| Crystal | Space group | Case | Theory | Remark | Result |
|---|---|---|---|---|---|
| ZnO | - | under uniaxial strain of -1.2% in the [0001] direction | r2SCAN meta-GGA | - | E_strain 0.753 meV per atom; tension-positive uniaxial stress -1.669 GPa |
| Al₃Zr₄C₆ | P6₃/mmc | applied [0001]–[11-20] shear of +1.2% | MACE-MPA-0 (machine-learned potential) | - | E_strain 0.830 meV per atom; τ_shear 1.784 GPa |
| Ge₂STe | Pm | biaxially strained by -1.6% in the (100) plane | PET-OMat-S (machine-learned potential) | - | E_strain 1.572 meV per atom; mean in-plane stress σ_∥ (positive = tensile) -0.418 GPa |
| SiO₂ | Ima2 | biaxially strained by +0.5% in the (001) plane | PET-OMat-S (machine-learned potential) | - | E_strain 0.359 meV per atom; mean in-plane stress σ_∥ (positive = tensile) 0.601 GPa |
| Hf6ZrN7 | C2/m | +2.4% biaxial strain in the (001) plane | PET-OMat-S (machine-learned potential) | - | E_strain 18.91 meV per atom; mean in-plane stress σ_∥ (positive = tensile) 10.47 GPa |
| Nb₃TaO₈ | Cmmm | under uniaxial strain of +0.5% in the [001] direction | SevenNet-0 (machine-learned potential) | - | E_strain 0.124 meV per atom; tension-positive uniaxial stress 0.644 GPa |
| LaY3N4 | Cmmm | -2% biaxial strain in the (001) plane | PET-OMAD-S (machine-learned potential) | - | E_strain 12.13 meV per atom; mean in-plane stress σ_∥ (positive = tensile) -6.394 GPa |
| CoPdNi2 | Pmm2 | +2.4% biaxial strain in the (010) plane, other dimensions held | PET-OMat-S (machine-learned potential) | - | E_strain 16.63 meV per atom; mean in-plane stress σ_∥ (positive = tensile) 8.689 GPa |
| fluorite CeO₂ | - | biaxially strained by -0.5% in the (001) plane | DFT (PBEsol) | - | E_strain 0.993 meV per atom; mean in-plane stress σ_∥ (positive = tensile) -2.030 GPa |
| GaScO₃ | C2/m | biaxially strained by +2.4% in the (010) plane | DFT (PBE) | - | E_strain 11.44 meV per atom; mean in-plane stress σ_∥ (positive = tensile) 6.411 GPa |
| AlGaInP₃ | Cm | +1.5% biaxial strain in (100), no Poisson relaxation | PET-OMat-S (machine-learned potential) | - | E_strain 5.411 meV per atom; mean in-plane stress σ_∥ (positive = tensile) 2.481 GPa |
| Pt₅Ba | P6/mmm | biaxially strained by -1.5% in the (0001) plane | MACE-MPA-0 (machine-learned potential) | - | E_strain 6.356 meV per atom; mean in-plane stress σ_∥ (positive = tensile) -3.514 GPa |
| Ni₁₂Mo₂NbTa | Pmm2 | biaxially strained by -0.75% in the (001) plane | MACE-MPA-0 (machine-learned potential) | - | E_strain 1.621 meV per atom; mean in-plane stress σ_∥ (positive = tensile) -2.883 GPa |
| SnCdO₃ | R32 | biaxially strained by +1.5% in the (0001) plane | PBE+D3(BJ) | - | E_strain 5.244 meV per atom; mean in-plane stress σ_∥ (positive = tensile) 4.107 GPa |
| InHg | R-3m | biaxially strained by -1.2% in the (0001) plane | r2SCAN meta-GGA | doubtful: the k-mesh, or the interpolation on it, may be too coarse | E_strain 0.737 meV per atom; mean in-plane stress σ_∥ (positive = tensile) -0.585 GPa |
| cubic BaTiO3 | Pm-3m | -4.5% biaxial strain in the (001) plane | DFT (PBE) | - | E_strain 60.90 meV per atom; mean in-plane stress σ_∥ (positive = tensile) -17.87 GPa |
| SnSeTe | - | 2D sheet, in-plane strain: +3.6%, biaxial | MACE-MPA-0 (machine-learned potential) | - | E_strain 20.37 meV per atom; mean in-plane 2D stress (positive = tensile) 1.783 N/m |
| Si₂CN₄ | Aea2 | biaxially strained by +2.4% in the (001) plane | PET-MAD-S 1.6 (machine-learned potential) | - | E_strain 19.13 meV per atom; mean in-plane stress σ_∥ (positive = tensile) 9.546 GPa |
| In₃NAsSb | P3m1 | biaxially strained by +0.8% in the (0001) plane | PET-MAD-S 1.6 (machine-learned potential) | - | E_strain 0.941 meV per atom; mean in-plane stress σ_∥ (positive = tensile) 0.753 GPa |
| W₂NbGe₃Si₃ | I4mm | biaxially strained by -1% in the (100) plane | r2SCAN meta-GGA | doubtful | E_strain 3.316 meV per atom |
| In5Sb3As2 | I-4m2 | -2.25% biaxial strain in the (001) plane | PET-OMat-S (machine-learned potential) | - | E_strain 6.224 meV per atom; mean in-plane stress σ_∥ (positive = tensile) -1.302 GPa |
| Ni₄Pd₂PtFe | Pmm2 | biaxially strained by -0.5% in the (010) plane | PET-OMat-S (machine-learned potential) | - | E_strain 0.439 meV per atom; mean in-plane stress σ_∥ (positive = tensile) -1.130 GPa |
| Zn₄HfLa₂Ca | R-3m | under uniaxial strain of +1% in the [0001] direction | MACE-MPA-0 (machine-learned potential) | - | E_strain 0.562 meV per atom; tension-positive uniaxial stress 0.745 GPa |
| AlGa₃P₃As | R3m | biaxially strained by +2% in the (0001) plane | DFT (PBEsol) | - | E_strain 8.887 meV per atom; mean in-plane stress σ_∥ (positive = tensile) 3.407 GPa |